First-principles data

compound	system	method	remark	result
a-TiO2 with an OH site density of 4.1 sites/nm²	reaction O-H* + HfCp(NMe2)3 → O-Hf(C5H5)(NMe2)2* + HNMe2 (HfCp(NMe2)3 = (cyclopentadienyl)tris(dimethylamido)hafnium), in-plane cell area 1.46 nm²	rev-vdW-DF2//r2SCAN+rVV10	not checked against measurements; one patch of a glass that a learned potential made	reaction energy (from the separated reactants to the adsorbed products) -2.91 eV; reaction energy (from the separated reactants to the separated products) -1.56 eV; desorption energy of the gaseous product 1.35 eV
Ti(C2H5)(CH3)Cl2* → Ti(CH3)Cl2* + C2H5* on Al-terminated Al3Ti(110)	-	rev-vdW-DF2	this method puts whole depositions too far uphill	reaction energy (each species adsorbed separately) 0.28 eV
the reaction SiCl2* → SiCl* + Cl* on Cu(111)	-	optB88-vdW//rev-vdW-DF2	not checked against measurements	reaction energy (each species adsorbed separately) -0.01 eV
Ta(CH3OH)(CH3O)2(NH)* → Ta(CH3O)2(NH)* + CH3OH* on TaN(10-11) (ε phase, N-term.)	-	rev-vdW-DF2	this method puts whole depositions too far uphill	reaction energy (each species adsorbed separately) -0.70 eV
otherwise H-covered 4H-SiC(000-1)	reaction BH2* → BH* + H* (decomposition of an adsorbed fragment; the group's H moves to a surface C atom that is two bonds from its site) at two neighbouring top atoms (C-BH2 and bare C), 0.98 nm² cell	r2SCAN+rVV10	not checked against measurements	reaction energy -0.03 eV
the reaction Ru(tmm)(CO)* → Ru(CO)* + tmm* on Al-terminated RuAl(100)	tmm: trimethylenemethane	optB88-vdW//rev-vdW-DF2	this method puts whole depositions too far uphill	reaction energy (each species adsorbed separately) -0.12 eV
the reaction Al(CH3CH(CH2)CH3)(CH2CHCH2)* → Al(CH3CH(CH2)CH3)* + CH2CHCH2* on Al/Rh-terminated RhAl(110)	-	rev-vdW-DF2	this method puts whole depositions too far uphill	reaction energy (each species adsorbed separately) -0.42 eV
reaction W((CH3)3CN)2(N(CH3)2)2* → W((CH3)3CN)2(CH3NCH2)(N(CH3)2)* + H* on W(110)	-	rev-vdW-DF2	this method puts whole depositions too far uphill	reaction energy (each species adsorbed separately) -1.07 eV
clean Ru(0001) surface	reaction Ru(tmm)(CO)3 → Ru(tmm)(CO)2* + CO* (Ru(tmm)(CO)3 = tricarbonyl(trimethylenemethane)ruthenium) at a full inhibitor layer of isopropanol (bound by iPrOH → C3H7O* + ½ H2; 3.8 per nm²), less one molecule per cell,, in-plane cell area 1.57 nm²	rev-vdW-DF2//r2SCAN+rVV10	not checked against measurements; the inhibitors move aside, over an unknown barrier	reaction energy (from the separated reactants to the adsorbed products) -2.58 eV
a-SiO2 with an OH site density of 4.1 sites/nm²	reaction O-H* + Ru(tmm)(CO)3 → O-Ru(CO)3(tmm·H)* (Ru(tmm)(CO)3 = tricarbonyl(trimethylenemethane)ruthenium) at a full inhibitor layer of benzotriazole (bound by benzotriazole + OH* → C6H4N3* + H2O; 2.1 per nm²), less one molecule per cell,, in-plane cell area 1.45 nm²	rev-vdW-DF2//r2SCAN+rVV10	not checked against measurements; one patch of a glass that a learned potential made; the reference layer relaxed to a lower form; the slab has a lower form	reaction energy (from the separated reactants to the adsorbed products) -0.60 eV
the reaction Ir(cyclo[CCHCHCHCH])(C2H4)2* → Ir(C2H4)2* + cyclo[CCHCHCHCH]* on Al/Ir-terminated IrAl(110)	-	r2SCAN+rVV10//rev-vdW-DF2	this method puts whole depositions too far uphill	reaction energy (each species adsorbed separately) 0.56 eV
reaction EtCpH* → (EtCp)* + H* on Ni/Si-terminated NiSi(010) (axes b < a < c)	EtCpH: 1-ethylcyclopentadiene	optB88-vdW//rev-vdW-DF2	not checked against measurements	reaction energy (each species adsorbed separately) 0.07 eV
the reaction Ir(acac)3* → Ir(CH3C(O)CC(CH3)O)(acac)2* + H* on Ir(211)	acac: acetylacetonate	RPBE//rev-vdW-DF2	this method puts whole depositions too far uphill	reaction energy (each species adsorbed separately) -0.40 eV
fluorosilicate glass (SiOF) with 7% F (modelled as Si36F8O68)	reaction Si-F + HCl → Si-Cl + HF of one molecule with one Si-F bond, at one 1.58 Å bond picked for a low transition state, with the attacked Si bonded to F at 1.58, O at 1.60, O at 1.61 and O at 1.61 Å, and the leaving F to 1 Si	r2SCAN on r2SCAN+rVV10 geometries	the same calculation in r2SCAN+rVV10 missed its lab check on reaction energies; the glass is a bond-switching model	reaction energy (from the free gas and the empty glass, with the by-product removed to the gas, negative if favourable) 0.67 eV
decomposition of surface-bound CH3CH2I to surface-bound C2H5 and iodine adatom on Mo(110)	-	RPBE//rev-vdW-DF2	not checked against measurements	reaction energy (each species adsorbed separately) -1.69 eV
C2H2* → CHC* + H* on Hf/N-terminated HfN(100)	-	rev-vdW-DF2	not checked against measurements; the program warned about an electronic state	reaction energy (each species adsorbed separately) 0.04 eV
decomposition of surface-bound CH2CH to surface-bound CH2C and hydrogen adatom on Rh(211)	-	RPBE//rev-vdW-DF2	not checked against measurements	reaction energy (each species adsorbed separately) -0.10 eV
H-covered Si(001)-2×1, with its top three layers of Ge	reaction H* + H* → H2(g) (recombinative desorption) at the two atoms of one dimer (Ge-H and Ge-H), in-plane supercell area 2.36 nm²	HSE06-D3(BJ)//r2SCAN+rVV10	not checked against measurements; other bonds change too; the surface rearranged as it relaxed	reaction energy (to the separated products) 1.41 eV; reaction energy (to the adsorbed products, before desorption) 1.31 eV; desorption energy of the gaseous product 0.10 eV
Ni(CO)2(ads) → Ni(CO)(ads) + CO(ads) on δ-Ni2Si(100) with Ni termination, axes b < a < c	-	optB88-vdW//rev-vdW-DF2	this method puts whole depositions too far uphill	reaction energy (each species adsorbed separately) -0.42 eV
adsorbed NbI2 + adsorbed H → adsorbed NbI + adsorbed HI on Si-terminated NbSi2(10-12)	-	rev-vdW-DF2	this method puts whole depositions too far uphill; the surface itself rearranges	reaction energy (each species adsorbed separately) 1.93 eV
amorphous MgAl2O4	reaction Mg-O + H2O → Mg-OH + H-O of one molecule with one Mg-O bond, at one 2.05 Å bond picked as typical, with the attacked Mg bonded to 5 O, and the leaving O to 3 Al and 1 Mg at angles of 96°, 111° and 114° to the bond	rev-vdW-DF2 on r2SCAN+rVV10 geometries	the same calculation in r2SCAN+rVV10 missed its lab check on reaction energies; a learned potential made the glass; other bonds change too; the search is unsure in glasses with a metal; the attacked bond doesn't fully break	reaction energy (from the free gas and the empty glass, negative if favourable) 1.15 eV
dissociation of adsorbed SiHCH3 into SiCH3* and H* on Si-terminated NiSi2(111)	-	r2SCAN+rVV10//rev-vdW-DF2	not checked against measurements	reaction energy (each species adsorbed separately) -0.09 eV
CH2NH2(ads) → CH2(ads) + NH2(ads) on Si-terminated t-WSi2(112)	-	optB88-vdW//rev-vdW-DF2	not checked against measurements; the surface itself rearranges	reaction energy (each species adsorbed separately) -0.86 eV
amorphous Si3N4 with 4.3 NH2 and 4.3 NH per 100 Å² of surface	reaction [C6H5S]* + Mo(CO)6 → [C6H5S]Mo(CO)5* + CO at a full inhibitor layer of benzenethiol (bound by PhSH + NH2* → C6H5S* + NH3; 3.4 per nm²), in-plane cell area 1.16 nm²	HSE06-D3(BJ)//r2SCAN+rVV10	not checked against measurements; its edge-sharing tetrahedra may be unusually reactive; one patch of a glass that a learned potential made; the slab has a lower form	reaction energy (from the separated reactants to the adsorbed products) 1.55 eV
reaction Rh(C2H4)2* → Rh(C2H4)* + C2H4* on Si-terminated MnP-type RhSi(011) (axes b < a < c)	-	r2SCAN+rVV10//rev-vdW-DF2	this method puts whole depositions too far uphill	reaction energy (each species adsorbed separately) 0.05 eV
fragmentation of adsorbed SiBrCH3 into CH3 and SiBr adspecies on Si-terminated TiSi2(111), Strukturbericht C54	-	RPBE//rev-vdW-DF2	not checked against measurements	reaction energy (each species adsorbed separately) 0.51 eV
a-HfO2 with an OH site density of 6.7 sites/nm²	reaction O-H* + HfCp(NMe2)3 → O-Hf(C5H5)(NMe2)2* + HNMe2 (HfCp(NMe2)3 = (cyclopentadienyl)tris(dimethylamido)hafnium) at a full inhibitor layer of pivalic acid (bound by tBuCOOH + OH* → C5H9O2* + H2O; 3.3 per nm²), in-plane cell area 1.19 nm²	HSE06-D3(BJ)//r2SCAN+rVV10	not checked against measurements; a surface atom is drawn up, over an unknown barrier; one patch of a glass that a learned potential made	reaction energy (from the separated reactants to the adsorbed products) 1.24 eV; reaction energy (from the separated reactants to the separated products) 0.95 eV
the reaction Al(CH2CHCH2)Cl2* → AlCl2* + CH2CHCH2* on Al/Co-terminated CoAl(110)	-	r2SCAN+rVV10//rev-vdW-DF2	this method puts whole depositions too far uphill; the slab's lower magnetic state isn't used	reaction energy (each species adsorbed separately) -0.21 eV
reaction H2* → 2 H* on Si-terminated CoSi2(111) precovered with 8.1 Cl per nm²	slab cell with a surface area of 1.12 nm²	rev-vdW-DF2	not checked against measurements; the surface itself rearranges	reaction energy (each species adsorbed separately) -0.33 eV
OH* dissociation to H* and O* on Ru/Si-terminated RuSi(110) (CsCl structure)	-	r2SCAN+rVV10//rev-vdW-DF2	not checked against measurements	reaction energy (each species adsorbed separately) -0.17 eV
reaction Hf(N(CH3)2)2* → Hf(N(CH3)2)* + N(CH3)2* on Si-terminated HfSi(210) (axes b < c < a)	-	optB88-vdW//rev-vdW-DF2	this method puts whole depositions too far uphill	reaction energy (each species adsorbed separately) 1.05 eV
reaction CO2* → CO* + O* on Al/Ni-terminated NiAl(110) precovered with 4.3 CO per nm²	slab cell with a surface area of 0.94 nm²	optB88-vdW//rev-vdW-DF2	not checked against measurements	reaction energy (each species adsorbed separately) -0.97 eV